Calculated properties

According to HSE06 on r2SCAN geometries, an O atom (bonded to 2 Ga and 1 Zn; 2.59 Å from the defect) at an O vacancy (charge 0; the missing O was bonded to 2 Ga and 1 Zn; nearest metals Ga at 1.4 Å, Zn at 1.8 Å, Ga at 2.0 Å, Zn at 3.1 Å and Zn at 3.2 Å) in amorphous gallium-zinc oxide (1:1 Ga:Zn) (remark: such values missed their lab check; a learned potential made the glass) has a NQCC C_Q for ¹⁷O of 5.01 MHz.